InAlN2 in P3m1, +1% biaxial strain in the (11-20) plane, other dimensions held by OFR2 -> energy relative to the unstrained cell 3.899 meV/atom, mean in-plane stress, positive in tension 3.909 GPa
WSe3 in Pm-3m, under biaxial strain of +2.4% in the (001) plane by PBEsol (remark: doubtful) -> energy relative to the unstrained cell 16.39 meV/atom
wurtzite BeO in P63mc, +1.5% biaxial strain in the (11-20) plane by LDA -> energy relative to the unstrained cell 4.630 meV/atom, mean in-plane stress, positive in tension 7.506 GPa
CsLiCu2Br4 in I222, [100] axis strained by +1%, remaining dimensions unchanged by MACE-MPA-0+D3(BJ) (machine-learned potential) -> energy relative to the unstrained cell 0.229 meV/atom, uniaxial stress, positive in tension 0.226 GPa
2H-SnS2 in P-3m1, uniaxial strain ε = +0.8% along [11-20] by PET-OMat-S+D3(BJ) (machine-learned potential) -> energy relative to the unstrained cell 0.526 meV/atom, uniaxial stress, positive in tension 0.897 GPa
zinc-blende BN, uniaxial strain ε = -0.5% along [111] by LDA -> energy relative to the unstrained cell 0.591 meV/atom, uniaxial stress, positive in tension -5.214 GPa
MoSi2-type Ti2Pd, uniaxial strain ε = -2.25% along [100] by PET-OMAD-S (machine-learned potential) -> energy relative to the unstrained cell 1.688 meV/atom, uniaxial stress, positive in tension -1.177 GPa
CdCN2 in R-3m, +3% biaxial strain in the (11-20) plane, other dimensions held by PBEsol -> energy relative to the unstrained cell 17.99 meV/atom, mean in-plane stress, positive in tension 7.010 GPa
Ti3Ru in Immm, +2% biaxial strain in the (001) plane by PET-MAD-S 1.6 (machine-learned potential) -> energy relative to the unstrained cell 10.81 meV/atom, mean in-plane stress, positive in tension 5.388 GPa
MgSiO3 post-perovskite in Cmcm, -2% uniaxial strain along [010] by SCAN+rVV10 -> energy relative to the unstrained cell 4.525 meV/atom, uniaxial stress, positive in tension -8.616 GPa
LiLa2NbO6 in P2_1/c, [001]–[010] shear strain: +1.5% by PET-OMAD-S+D3(BJ) (machine-learned potential) -> energy relative to the unstrained cell 0.547 meV/atom, shear stress 0.930 GPa
SnSTe in I212121, -1% uniaxial strain along [100] by r2SCAN+D3(BJ)+SOC -> energy relative to the unstrained cell 0.220 meV/atom, uniaxial stress, positive in tension -0.209 GPa
orthorhombic PdSi, uniaxial strain ε = -3.6% along [001] by PET-OMat-S (machine-learned potential) -> energy relative to the unstrained cell 6.266 meV/atom, uniaxial stress, positive in tension -3.866 GPa
Mg2AgGaTe4 in I-42m, +4.5% uniaxial strain along [001], other dimensions held by PET-OMAD-S (machine-learned potential) -> energy relative to the unstrained cell 10.18 meV/atom, uniaxial stress, positive in tension 2.245 GPa
TiWCu in P4/nmm, (110) plane strained biaxially by +3.6%, remaining dimensions unchanged by EAM (force field) -> energy relative to the unstrained cell 37.64 meV/atom, mean in-plane stress, positive in tension 10.24 GPa
Mg2ZnO3 in P4/nmm, uniaxial strain ε = +3% along [100] by r2SCAN -> energy relative to the unstrained cell 6.984 meV/atom, uniaxial stress, positive in tension 7.937 GPa
Mg5ZnO6 in P-3m1, under biaxial strain of +0.75% in the (0001) plane by rigid-ion Morse (force field) -> energy relative to the unstrained cell 1.145 meV/atom, mean in-plane stress, positive in tension 2.558 GPa
FeSi-type RuSi, under biaxial strain of +2.25% in the (001) plane by r2SCAN -> energy relative to the unstrained cell 11.82 meV/atom, mean in-plane stress, positive in tension 6.467 GPa
Sn2Ge7Si3 in P3m1, +3% shear strain between [1-100] and [11-20] by SG4 -> energy relative to the unstrained cell 2.187 meV/atom, shear stress 0.954 GPa
Ti3InN in Pm-3m, uniaxial strain ε = +1.5% along [001] by LDA -> energy relative to the unstrained cell 0.137 meV/atom, uniaxial stress, positive in tension 0.205 GPa
L12 Ni3Fe in Pm-3m, -1.2% biaxial strain in the (001) plane by MACE-MPA-0 (machine-learned potential) -> energy relative to the unstrained cell 3.150 meV/atom, mean in-plane stress, positive in tension -3.880 GPa
trigonal BaSi2 in P-3m1, [11-20] axis strained by -2.4%, remaining dimensions unchanged by MACE-MPA-0 (machine-learned potential) -> energy relative to the unstrained cell 4.011 meV/atom, uniaxial stress, positive in tension -2.205 GPa
Cd3Zn2STe4 in Cm, (010) plane strained biaxially by -3.6%, remaining dimensions unchanged by Stillinger-Weber (force field) -> energy relative to the unstrained cell 30.83 meV/atom, mean in-plane stress, positive in tension -5.051 GPa
In3AlP3Sb in Pmm2, under biaxial strain of +3% in the (100) plane by r2SCAN -> energy relative to the unstrained cell 18.79 meV/atom, mean in-plane stress, positive in tension 3.677 GPa
Mg2Hg2ZnS5 in R3m, under biaxial strain of -0.75% in the (11-20) plane by r2SCAN+rVV10 -> energy relative to the unstrained cell 0.761 meV/atom, mean in-plane stress, positive in tension -0.702 GPa
In3Al2P3Sb2 in R3m, [11-20]–[0001] shear strain: +0.75% by LDA -> energy relative to the unstrained cell 0.124 meV/atom, shear stress 0.203 GPa
ZrSHCl in R3m, uniaxial strain ε = -1.2% along [1-100] by rVV10 -> energy relative to the unstrained cell 1.183 meV/atom, uniaxial stress, positive in tension -1.839 GPa
Sn3TeSe8 in R-3m, +1.5% shear strain between [11-20] and [0001] by HSE06+D3(BJ) -> energy relative to the unstrained cell 0.223 meV/atom, shear stress 0.192 GPa
InAl3PAs3 in Pmm2, uniaxial strain ε = -2% along [010] by r2SCAN+D3(BJ)-ATM -> energy relative to the unstrained cell 3.362 meV/atom, uniaxial stress, positive in tension -2.330 GPa
rock-salt NaF in Fm-3m, under biaxial strain of +1.5% in the (111) plane by LDA -> energy relative to the unstrained cell 1.465 meV/atom, mean in-plane stress, positive in tension 1.509 GPa
Ba2LaNbO6 in R-3, under biaxial strain of +0.8% in the (0001) plane by r2SCAN -> energy relative to the unstrained cell 1.431 meV/atom, mean in-plane stress, positive in tension 1.778 GPa
α-quartz SiO2, [0001] axis strained by +1.5%, remaining dimensions unchanged by PET-OMat-S+D3(BJ) (machine-learned potential) -> energy relative to the unstrained cell 0.918 meV/atom, uniaxial stress, positive in tension 1.544 GPa